First-principles data

We ran LAK on r²SCAN geometries on Zn2SnO4 (P4122) with 12.5% of the Zn sites occupied by W (3.1×10²¹ cm⁻³) (dopants: neutral and periodic, site neighbors: 6 O, lattice: undoped r2SCAN, site symmetry: 2, SOC: off) (remark: not checked against measurements; one dopant per cell can't show mixed charge states) and found that its number of conduction-band electrons per donor is 1.

When B on Al's site next to Sc on Al's site in wurtzite AlN (space group P63mc) (charge +1, spin 1/2, about Cs symmetry, nucleus: Al with 4 N at 1.87 to 1.93 Å, 1.93 Å from the atom with the most spin) is calculated with r²SCAN on HSE06 geometries, the e²qQ/h of ²⁷Al is 5.86 MHz and the net spin within the atom's Voronoi cell is -0.001 electrons.

We ran optB88-vdW//rev-vdW-DF2 on the reaction Ti(N(CH3)2)2Cl2* → Ti(CH3NCH2)(N(CH3)2)Cl2* + H* on Si-terminated C54-TiSi2(111) precovered with 17.6 Ti per nm² (A = 1.36 nm²) (remark: the same calculation in rev-vdW-DF2 missed its lab check on clean surfaces' barriers; the program warned about an electronic state; an adsorbed state may be short-lived; it may split as it lands) and found that its forward activation barrier from the adsorbed reactant is 0.53 eV.

We ran CCSD(T) with measured sublimation enthalpies on WCl6(g) + 3 CH3CH2OH(g) → W(s) + 3 CH3CHO(g) + 6 HCl(g) and found that its reaction enthalpy ΔH at T = 298 K is 2.05 eV.